Simulation summary

CsAgPaSe3 (Cmcm) was studied in r²SCAN+rVV10, where its E_f equals -1.4 eV atom⁻¹.